Calculated properties

1. V2Ru3Ir3 [P-6m2], substitutional copper impurity at the iridium site (Cu_Ir), 1-in-9 replacement: r²SCAN+SOC density of states N(E) averaged over approximately E_F ± 0.4 eV 0.962 states/eV per atom
2. ordered Zr0.5Ti0.5Ge0.5Si1.5 [C2221], neutral zirconium vacancy defect (Vac_Zr), periodic cell with 36 atoms: DFT (PBEsol) density of states N(E) averaged over approximately E_F ± 0.4 eV 0.428 states/eV per atom
3. Sr2PdZnAl6 [R-3], substitutional lead impurity at the aluminum site (Pb_Al), 1-in-24 replacement: OFR2 density of states N(E) averaged over approximately E_F ± 0.4 eV 0.311 states/eV per atom
4. ordered LaNiGe0.5Si0.5 [P4mm], neutral nickel vacancy defect (Vac_Ni), periodic cell with 24 atoms: DFT (r2SCAN) density of states N(E) averaged over approximately E_F ± 0.4 eV 0.793 states/eV per atom
5. Ba2Pd4AuSn3 [C222], Ga substituting for Sn (5-fold site), 1 in 9: DFT (r2SCAN) density of states N(E) averaged over approximately E_F ± 0.4 eV 0.503 states/eV per atom
6. Ba4Sr8MgIn3 [I4mm]: r²SCAN+SOC density of states N(E) averaged over approximately E_F ± 0.4 eV 0.951 states/eV per atom
7. MnAu2Al [P63/mmc], neutral O interstitial, 32-atom cell: DFT (r2SCAN) density of states N(E) averaged over approximately E_F ± 0.4 eV 0.263 states/eV per atom, spin polarization near the Fermi level 4.91 %, highest spin magnetic moment among all atomic sites 4.406 Bohr magnetons
8. Sn3CuO4, sheet: vdW-DF2 density of states N(E) averaged over approximately E_F ± 0.4 eV 0.136 states/eV per atom
9. LaScAl2 [Fm-3m], neutral lanthanum vacancy defect (Vac_La), periodic cell with 32 atoms: r²SCAN+SOC density of states N(E) averaged over approximately E_F ± 0.4 eV 0.600 states/eV per atom
10. V6PtNi [Pm-3], neutral nickel-on-vanadium antisite defect (Ni_V), periodic cell with 32 atoms: hybrid DFT (HSE06) density of states N(E) averaged over approximately E_F ± 0.4 eV 0.788 states/eV per atom
11. L12 Ni3Ge, substitutional arsenic impurity at the germanium site (As_Ge), 25% As-doped: BEEF-vdW (remark: doubtful: the average over energy may be far from the value at the Fermi level itself, and can even change the other way) density of states N(E) averaged over approximately E_F ± 0.4 eV 0.676 states/eV per atom
12. VFe4Au [F-43m], substitutional tantalum impurity at the vanadium site (Ta_V), 1-in-4 replacement: EV93 (remark: doubtful) density of states N(E) averaged over approximately E_F ± 0.4 eV 0.692 states/eV per atom, spin polarization near the Fermi level -16.36 %, M_tot per cell 25.55 Bohr magnetons, highest spin magnetic moment among all atomic sites 2.019 Bohr magnetons
13. L21 FeCo2Ge, substitutional indium impurity at the germanium site (In_Ge), 1-in-8 replacement: DFT (PBEsol) density of states N(E) averaged over approximately E_F ± 0.4 eV 1.052 states/eV per atom, spin polarization near the Fermi level -63.76 %, M_tot per cell 43.52 Bohr magnetons, highest spin magnetic moment among all atomic sites 2.841 Bohr magnetons
14. LaInAl [P31m], Ge substituting for In, 1 in 9: HISS density of states N(E) averaged over approximately E_F ± 0.4 eV 0.440 states/eV per atom
15. Sr3TiFe2O9 [P-3m1], neutral strontium vacancy defect (Vac_Sr) (site 1 of 2), periodic cell with 45 atoms: hybrid DFT (HSE06) density of states N(E) averaged over approximately E_F ± 0.4 eV 0.106 states/eV per atom, spin polarization near the Fermi level 47.11 %, M_tot per cell 22 Bohr magnetons, highest spin magnetic moment among all atomic sites 3.434 Bohr magnetons
16. Pd5Sn7 [I4mm], neutral palladium vacancy defect (Vac_Pd) (5-fold site), periodic cell with 36 atoms: hybrid DFT (HSE06) density of states N(E) averaged over approximately E_F ± 0.4 eV 0.306 states/eV per atom
17. HfTa3C2 [P-3m1], substitutional sodium impurity at the hafnium site (Na_Hf), 16.7% Na-doped: DFT (PBEsol) density of states N(E) averaged over approximately E_F ± 0.4 eV 0.518 states/eV per atom
18. dihafnium sulfide [P63/mmc], substitutional antimony impurity at the hafnium site (Sb_Hf), 1-in-16 replacement: AM05 density of states N(E) averaged over approximately E_F ± 0.4 eV 0.505 states/eV per atom
19. CaAu5Ga [I-4m2]: DFT (PBEsol) density of states N(E) averaged over approximately E_F ± 0.4 eV 0.358 states/eV per atom
20. La4AgAl [P4/mmm], neutral Al-on-La antisite (next to 4 Ag, 1 Al and 9 La), 24-atom cell: DFT (PBEsol) density of states N(E) averaged over approximately E_F ± 0.4 eV 1.097 states/eV per atom
21. Zr6AuSn [Pm-3], substitutional antimony impurity at the tin site (Sb_Sn), 1-in-4 replacement: DFT (PBEsol) density of states N(E) averaged over approximately E_F ± 0.4 eV 0.843 states/eV per atom
22. TiNbWN3 [P-6], neutral niobium vacancy defect (Vac_Nb), periodic cell with 36 atoms: hybrid DFT (HSE06) density of states N(E) averaged over approximately E_F ± 0.4 eV 0.120 states/eV per atom
23. NbVI6 [P-31m], neutral niobium-on-iodine antisite defect (Nb_I), periodic cell with 24 atoms: rVV10 density of states N(E) averaged over approximately E_F ± 0.4 eV 0.628 states/eV per atom, spin polarization near the Fermi level 44.95 %, M_tot per cell 5.989 Bohr magnetons, highest spin magnetic moment among all atomic sites 2.482 Bohr magnetons
24. Cu3Au-type TiPt3, substitutional silver impurity at the titanium site (Ag_Ti), 1-in-8 replacement: DFT (r2SCAN) (remark: doubtful) density of states N(E) averaged over approximately E_F ± 0.4 eV 0.430 states/eV per atom